Computed values

PBE predicts that MgHfSi2O7 [No. 5] ([010] axis strained uniaxially by +1.5%) has a distance from hafnium to the furthest atom in its first coordination sphere of 2.139 angstrom and a mean strain normal to the load axis of -0.462 %.
PBE+D3(BJ) predicts that HfMoS4 [Pm] (-2% biaxial strain in the (001) plane) has a distance from hafnium to the furthest atom in its first coordination sphere of 2.550 angstrom and a strain along the (001) plane normal of 1.055 %.
PBEsol gives HfZr2Nb2N5 [Cm] (-3% uniaxial strain along [010]) a distance from hafnium to the furthest atom in its first coordination sphere of 2.294 angstrom and a mean strain normal to the load axis of 0.856 %.
PBE gives HfMgZn4 [Pmma] (+1.5% biaxial strain in the (001) plane) a distance from hafnium to the furthest atom in its first coordination sphere of 3.217 angstrom and a strain along the (001) plane normal of -0.998 %.
PBE predicts that HfTiO4 [No. 31] (external pressure of 10 GPa) has a distance from hafnium to the furthest atom in its first coordination sphere of 2.071 angstrom and a volume change of -4.258 %.
r2SCAN predicts that Hf2Zr3Ti3Si8 [No. 25] (external pressure of 6 GPa) has a distance from hafnium to the furthest atom in its first coordination sphere of 3.230 angstrom and a volume change of -4.620 %.
PBE gives HfTiN2 [No. 59] (external pressure of 3 GPa) a distance from hafnium to the furthest atom in its first coordination sphere of 2.231 angstrom and a volume change of -1.119 %.
PBE predicts that HfZr2Ni3Al3 [No. 38] ((001) biaxial strain, ε = +3%) has a distance from hafnium to the furthest atom in its first coordination sphere of 3.043 angstrom and a strain along the (001) plane normal of -2.711 %.
LDA predicts that orthorhombic CaHfO3 [Pnma] (+0.5% biaxial strain in the (100) plane) has a distance from hafnium to the furthest atom in its first coordination sphere of 2.067 angstrom and a strain along the (100) plane normal of -0.341 %.
PBE predicts that HfTiSiGe [No. 25] (external pressure of 4 GPa) has a distance from hafnium to the furthest atom in its first coordination sphere of 3.097 angstrom and a volume change of -3.502 %.
r2SCAN predicts that Mg4HfTiO8 [No. 17] ((001) biaxial strain, ε = +0.8%) has a distance from hafnium to the furthest atom in its first coordination sphere of 2.127 angstrom and a strain along the (001) plane normal of -0.873 %.
PBE predicts that ZrHfCu2 [No. 51] (external pressure of 16 GPa) has a distance from hafnium to the furthest atom in its first coordination sphere of 3.175 angstrom and a volume change of -10.12 %.
PBEsol gives Hf2ZrTi2N5 [No. 44] ((001) biaxial strain, ε = +3%) a distance from hafnium to the furthest atom in its first coordination sphere of 2.275 angstrom and a strain along the (001) plane normal of -1.967 %.
r2SCAN gives Hf6CN3 [No. 6] ((100) biaxial strain, ε = -1.5%) a distance from hafnium to the furthest atom in its first coordination sphere of 2.296 angstrom and a strain along the (100) plane normal of 0.691 %.
r2SCAN predicts that Hf2SnGeO8 [No. 71] ((100) biaxial strain, ε = +0.5%) has a distance from hafnium to the furthest atom in its first coordination sphere of 2.109 angstrom and a strain along the (100) plane normal of -0.305 %.
PBE predicts that Fe2HfSi2 [No. 57] has a distance from hafnium to the furthest atom in its first coordination sphere of 3.336 angstrom.
PBEsol predicts that monoclinic HfO2 [No. 14] (external pressure of 7.5 GPa) has a distance from hafnium to the furthest atom in its first coordination sphere of 2.188 angstrom and a volume change of -4.311 %.
PBEsol gives HfWZr2Si4 [Pm] (-2% uniaxial strain along [010]) a distance from hafnium to the furthest atom in its first coordination sphere of 2.871 angstrom and a mean strain normal to the load axis of 0.693 %.
r2SCAN predicts that Hf3TiNb2N6 [No. 12] ([001] axis strained uniaxially by -1.5%) has a distance from hafnium to the furthest atom in its first coordination sphere of 2.229 angstrom and a mean strain normal to the load axis of 0.405 %.
PBE predicts that Sn2HfGeN4 [No. 8] ([100] axis strained uniaxially by +1.5%) has a distance from hafnium to the furthest atom in its first coordination sphere of 2.094 angstrom and a mean strain normal to the load axis of -0.323 %.
PBEsol gives HfZrTi2Ge4Si4 [C2] (+2.4% uniaxial strain along [100]) a distance from hafnium to the furthest atom in its first coordination sphere of 2.890 angstrom and a mean strain normal to the load axis of -0.368 %.
PBEsol gives HfNbTi2O8 [Cm] (+1.6% biaxial strain in the (100) plane) a distance from hafnium to the furthest atom in its first coordination sphere of 2.265 angstrom and a strain along the (100) plane normal of -1.760 %.
r²SCAN+D3(BJ) gives HfPtS4 [P2/m] (+1.5% biaxial strain in the (100) plane) a distance from hafnium to the furthest atom in its first coordination sphere of 2.544 angstrom and a strain along the (100) plane normal of -1.307 %.
PBEsol predicts that HfSnO4 [No. 65] (external pressure of 5 GPa) has a distance from hafnium to the furthest atom in its first coordination sphere of 2.061 angstrom and a volume change of -2.272 %.